Rb<sub>3</sub>Cu<sub>2</sub>MgCl<sub>9</sub> (P-3m1) by HSE -> sizes of the largest moments within atomic spheres (Cu) 0.71 μB
C12H8Cl2N4Ni (Fdd2) by r2SCAN+rVV10 -> formation energy -0.04 eV/atom
Na<sub>4</sub>HgPt<sub>3</sub>O<sub>8</sub> (C2/m) by r²SCAN -> calculated band gap with spin-orbit coupling 1.42 eV
Cu<sub>2</sub>GaBSe<sub>4</sub> (I-4) by r2SCAN with spin–orbit coupling -> valence split off energy 0.16 eV, valence spin splitting 25 meV, valence spin splitting coefficient α 0.33 eV Å, conduction spin splitting 0.00 meV
Cu<sub>2</sub>ZnAl (P4/mmm) by r²SCAN -> mean Bader charge (Cu) -0.84 e, mean Bader charge (Zn) 0.13 e, mean Bader charge (Al) 1.54 e
Ti<sub>4</sub>MnGa<sub>3</sub> (Pmm2) by r²SCAN -> states at the Fermi level per eV per atom of its element (Ti 3d) 0.97, states at the Fermi level per eV per atom of its element (Mn 3d) 0.59, states at the Fermi level per eV per atom of its element (Ga 4s) 0.013, states at the Fermi level per eV per atom of its element (Ga 4p) 0.17
CaLaAuGa (F-43m) by r²SCAN -> colour CIELAB (L*) 83, colour CIELAB (a*) -2, colour CIELAB (b*) 1, colour CIELAB (C*) 3
ZnInTiF<sub>6</sub> (C2/c) by r2SCAN+U -> other spins edge below the valence band top 1.45 eV, other spins edge above the conduction band bottom 0.60 eV
Au<sub>2</sub>ZrGa (Fm-3m) by r²SCAN -> unscreened plasma energy of free electrons 5.64 eV, lowest plasmon 12.88 eV, plasmonic quality −ε1/ε2 at 633 nm 0.51, sunlight absorbed by an opaque piece 37 %, daylight through a 10 nm film 26 %, mean interband ε2 from 800 to 2500 nm 29
FeRh<sub>2</sub>Ir<sub>9</sub> (P4/mmm) by r²SCAN -> states at Fermi level with spin-orbit coupling 0.87 per eV per atom, cohesive energy with spin-orbit coupling 6.10 eV/atom
NbW<sub>3</sub>Mo<sub>8</sub> (Cmmm) by r²SCAN -> mean Bader charge (Nb) 0.68 e, mean Bader charge (W) -0.10 e, mean Bader charge (Mo) -0.05 e
Cu<sub>5</sub>Al<sub>3</sub> (Cmmm) by r²SCAN -> electrons per atom (filled shells, Cu 3d) 9.7, band centre from the Fermi level (filled shells, Cu 3d) -3.94 eV, electrons per atom (filled shells, Al 3p) 2.7, band centre from the Fermi level (filled shells, Al 3p) -4.39 eV